DFT results

Ni in Fm-3m, B step (close-packed, with a triangular microfacet) on the (111) surface, unreconstructed, one layer high, from the vicinal (775) surface with terraces 13.4 Å wide by RPBE on rescaled PBEsol geometries (remark: such dipoles came out smaller than the few measured ones) -> step dipole moment per repeat unit (positive when it reduces the work function) 0.153 D
cubic Pt in #225, step edge parallel to [010] between (100) terraces, vicinal model: unreconstructed (301), single-height steps, terrace width = 5.9 Å by RPBE on rescaled PBEsol geometries (remark: such dipoles came out smaller than the few measured ones) -> step dipole moment per repeat unit (positive when it reduces the work function) 0.153 D